hydroxylated monoclinic HfO2(-111), with 2.3 terminal OH and 2.3 bridging OH per nm², reaction O-[C3H9Si]* + Hf(NMe2)4 → O-Hf(NMe2)3* + [C3H9Si]NMe2 (Hf(NMe2)4 = tetrakis(dimethylamido)hafnium) at a full inhibitor layer of (dimethylamino)trimethylsilane (bound by SiMe3(NMe2) + H* → SiC3H9* + C2H7N; 3.1 per nm²), 1.31 nm² cell by r²SCAN+rVV10 (remark: not checked against measurements; from a constrained structure, not a true saddle) => apparent activation energy relative to the separated reactants 2.70 eV, activation barrier from the adsorbed state 3.36 eV
clean Cu(110), MoCl5 adsorbed, surface cell area 1.08 nm² by r²SCAN+rVV10 => adsorption energy of the intact molecule, negative when bound -5.22 eV
methylated a-SiO2 representing SiOCH, with surface densities of 2.8 nm⁻² for Si-CH3 and 1.4 nm⁻² for OH, reaction O-H* + Co(iPr-amd)2 → O-Co(iPr-amd)* + HiPr-amd (Co(iPr-amd)2 = bis(N,N'-diisopropylacetamidinato)cobalt), 1.45 nm² supercell, gas pressure 10 Pa by transition-state theory on ωB97M-V//r²SCAN+rVV10 (remark: not checked against measurements; one patch of a glass that a learned potential made; the slab may have a lower form) => Arrhenius-form activation energy for release of the gaseous product from the surface at 250 °C 1.24 eV, log10[k_des(product) (s⁻¹)] at 250 °C 7.6
bare TiN(100), Co(CO)3(NO) adsorbed on a full inhibitor layer of butanethiol (bound by BuSH → C4H9S* + ½ H2; 5.6 per nm²), 1.78 nm² cell, gas at 10 Pa by transition-state theory on r²SCAN+rVV10 (remark: not checked against measurements; its electronic state is in doubt; the reference layer relaxed to a lower form; with estimated vibrations) => lg θ_eq for molecular adsorption at 250 °C, with no reactions considered -11.0